Calculated properties

crystal	system	method	result
gas-phase oxidative addition Pt(CH3)2(cod) + SiH2Cl2 → PtH(SiHCl2)(CH3)2(cod)	cod: 1,5-cyclooctadiene	ωB97X-D3(BJ)	Si-H distance (broken bond, in the product) 2.69 Å; Si-H Mayer bond order (broken bond, in the product) 0.06; Pt-Si distance (new bond in the product) 2.27 Å; Pt-Si Mayer bond order (new bond in the product) 0.88; Pt-H distance (new bond in the product) 1.61 Å; Pt-H Mayer bond order (new bond in the product) 0.73
second transition state in the aqueous cleavage of the Si-H bond of Si(OSiH3)2(SiH3)-H (a cluster model of silicon's native oxide) by F⁻	3 further explicit waters, etchant at 1 mol/L, associative path; at this point: Si-H breaks and H transfer	B3LYP-D4/C-PCM	Si-H distance (bond to the leaving group) 2.166 Å; magnitude of the imaginary frequency 656 cm-1
Si(CH3)4 + AlH3 → SiH(CH3)3 + AlH2(CH3) (gas-phase ligand exchange)	-	ωB97X-D3(BJ)	Si-H distance (new bond in the first product) 1.49 Å; Si-H Mayer bond order (new bond in the first product) 0.94; Hirshfeld charge on the Si in the first product 0.36 e; Al-C distance (new bond in the second product) 1.95 Å; Al-C Mayer bond order (new bond in the second product) 1.07; Hirshfeld charge on the Al in the second product 0.52 e
gaseous SiH(OMe)2⁺	singlet, cation of: hydridodimethoxosilicon	ωB97X-D3(BJ)	Si-H distance (center to ligand) 1.454 Å; Si-O distance (center to ligand) 1.554 Å; H-Si-O angle 116 degrees; O-Si-O angle 128 degrees
gaseous SiHFBr2⁻	doublet, anion of: dibromofluorosilane	ωB97X-D3(BJ)	Si-H distance 1.492 Å; Si-F distance 1.630 Å; Si-Br distance (center to ligand) 2.451 Å; Br-Si-Br angle 161 degrees; Br-Si-F angle 96 degrees; Br-Si-H angle 96 degrees
transition state for conversion of SiHCl3 and N2H4 into SiCl3NHNH2 and H2 by homogeneous vapor-phase protonolysis	singlet PES	ωB97X-D3(BJ)	Si-H distance (breaking bond) 1.78 Å; Si-H Mayer bond order (breaking bond) 0.51; H-N distance (breaking bond) 1.28 Å; H-N Mayer bond order (breaking bond) 0.41; Si-N distance (forming bond) 1.84 Å; Si-N Mayer bond order (forming bond) 0.94
gas-phase reaction SiH2I2 + HCl → SiHClI2 + H2	-	ωB97X-D3(BJ)	Si-H distance (reacting bond in the first reactant) 1.48 Å; Si-H Mayer bond order (reacting bond in the first reactant) 0.94; Hirshfeld charge on the Si in the first reactant 0.24 e; H-Cl distance (reacting bond in the second reactant) 1.28 Å; H-Cl Mayer bond order (reacting bond in the second reactant) 0.99
second transition state in the aqueous cleavage of the Si-H bond of Si(OSiH3)3-H (a cluster model of silicon's native oxide) by HF with H3O⁺	3 further explicit waters, etchant at 1 mol/L, its parts already together, associative path; at this point: Si-H breaks and H transfer	B3LYP-D4/C-PCM	Si-H distance (bond to the leaving group) 1.657 Å; magnitude of the imaginary frequency 698 cm-1
first transition state in the aqueous cleavage of the Si-H bond of Si(GeH3)3-H (a cluster model of SiGe) by HF2⁻	3 further explicit waters, etchant at 1 mol/L, associative path; at this point: Si-F forms and 2 H transfers	B3LYP-D4/C-PCM	Si-H distance (bond to the leaving group) 1.484 Å; magnitude of the imaginary frequency 161 cm-1; Si-F distance (forming bond) 2.158 Å; angle between the forming bond and the bond to the leaving group 80 degrees
intermediate in the aqueous cleavage of the Si-H bond of Si(OSiH3)2(SiH3)-H (a cluster model of silicon's native oxide) by water	3 further explicit waters, in pure water, associative path; at this point: adduct	B3LYP-D4/C-PCM	Si-H distance (bond to the leaving group) 1.497 Å
gaseous SiH2(NMe3)	-	PBE0-D3(BJ)	Si-H distance (centre to ligand) 1.530 Å; Si-N distance (centre to ligand) 2.022 Å; intrinsic atomic orbital charge on the central Si -0.01 e; Bader charge on the central Si 1.37 e
gas-phase silylation reaction SiH(CH3)3 + Si2H6 → CH3Si(CH3)2SiH3 + SiH4	-	ωB97X-D3(BJ)	Si-H distance (reacting bond in the first reactant) 1.49 Å; Si-H Mayer bond order (reacting bond in the first reactant) 0.94; Hirshfeld charge on the Si in the first reactant 0.36 e; Si-Si distance (reacting bond in the second reactant) 2.33 Å; Si-Si Mayer bond order (reacting bond in the second reactant) 0.95; Hirshfeld charge on the Si at the reaction site in the second reactant 0.2 e
first intermediate in the aqueous cleavage of the Si-H bond of Si(AsH2)(SiH3)(OH)-H (a cluster model of silicon with arsenic) by OH⁻	3 further explicit waters, etchant at 1 mol/L, associative path; at this point: adduct	B3LYP-D4/C-PCM	Si-H distance (bond to the leaving group) 1.489 Å
first transition state in the aqueous cleavage of the Si-H bond of Si-H at a corner of a ten-atom cage cut from silicon and capped with H, as on a (111) face (a cluster model of silicon) by water	3 further explicit waters, in pure water, associative path; at this point: Si-O forms and 2 H transfers	B3LYP-D4/C-PCM	Si-H distance (bond to the leaving group) 1.497 Å; magnitude of the imaginary frequency 356 cm-1; Si-O distance (forming bond) 1.886 Å; angle between the forming bond and the bond to the leaving group 91 degrees
the gas-phase oxidative addition Rh(C2H4)Cp + SiH4 → RhH(C2H4)(SiH3)Cp	-	ωB97X-D3(BJ)	Si-H distance (broken bond, in the product) 2.15 Å; Si-H Mayer bond order (broken bond, in the product) 0.21; Rh-Si distance (new bond in the product) 2.29 Å; Rh-Si Mayer bond order (new bond in the product) 0.84; Rh-H distance (new bond in the product) 1.55 Å; Rh-H Mayer bond order (new bond in the product) 0.71
the second transition state in the aqueous cleavage of the Si-H bond of Si(OSiH3)3-H (a cluster model of silicon's native oxide) by water (helped by F⁻)	3 further explicit waters, etchant at 1 mol/L, associative path; at this point: Si-H breaks and H transfer	B3LYP-D4/C-PCM	Si-H distance (bond to the leaving group) 1.727 Å; magnitude of the imaginary frequency 472 cm-1
gaseous SiHBr⁻	doublet, anion of: bromosilylene	ωB97X-D3(BJ)	Si-H distance 1.538 Å; Si-Br distance 2.414 Å; Br-Si-H angle 92 degrees
first intermediate in the aqueous cleavage of the Si-H bond of SiF3-H by F⁻	3 further explicit waters, etchant at 1 mol/L, associative path; at this point: adduct	B3LYP-D4/C-PCM	Si-H distance (bond to the leaving group) 1.469 Å
first transition state in the aqueous oxidation of the Si-H bond of Si(OH)2F-H by H2O2	3 further explicit waters, etchant at 1 mol/L, multistep oxidation; at this point: Si-O forms and 2 H transfers	B3LYP-D4/C-PCM	Si-H distance (bond to the leaving group) 1.480 Å; magnitude of the imaginary frequency 48 cm-1; Si-O distance (forming bond) 1.837 Å; angle between the forming bond and the bond to the leaving group 90 degrees
gaseous SiH2(NHtBu)	name: (tert-butylamido)dihydridosilicon	ωB97X-D3(BJ)	Si-H distance (center to ligand) 1.494 Å; Si-N distance 1.723 Å; H-Si-H angle 110 degrees; smallest H-Si-N angle 105 degrees; largest H-Si-N angle 111 degrees
second transition state in the aqueous cleavage of the Si-H bond of Si(OSiH3)(SiH3)2-H (a cluster model of silicon's native oxide) by OH⁻	3 further explicit waters, etchant at 1 mol/L, associative path; at this point: Si-H breaks and 2 H transfers	B3LYP-D4/C-PCM	Si-H distance (bond to the leaving group) 2.246 Å; magnitude of the imaginary frequency 1246 cm-1
the first transition state in the aqueous oxidation of the Si-H bond of Si(OH)-H on an edge of a ten-atom cage cut from silicon and capped with H, as on a (100) face (a cluster model of silicon) by peracetic acid	3 further explicit waters, etchant at 1 mol/L, multistep oxidation; at this point: Si-O forms and 3 H transfers	B3LYP-D4/C-PCM	Si-H distance (bond to the leaving group) 1.543 Å; magnitude of the imaginary frequency 432 cm-1; Si-O distance (forming bond) 1.953 Å; angle between the forming bond and the bond to the leaving group 173 degrees
gas-phase abstraction from SiH3CH3 by atomic bromine to form SiH2CH3 and HBr	-	ωB97X-D3(BJ)	Si-H distance (reacting bond in the first reactant) 1.49 Å; Si-H Mayer bond order (reacting bond in the first reactant) 0.95; Hirshfeld charge on the Si in the first reactant 0.31 e
first transition state in the aqueous oxidation of the Si-H bond of SiH3-H by HO2⁻	3 further explicit waters, etchant at 1 mol/L, multistep oxidation; at this point: Si-O forms	B3LYP-D4/C-PCM	Si-H distance (bond to the leaving group) 1.483 Å; magnitude of the imaginary frequency 33 cm-1; Si-O distance (forming bond) 2.674 Å; angle between the forming bond and the bond to the leaving group 74 degrees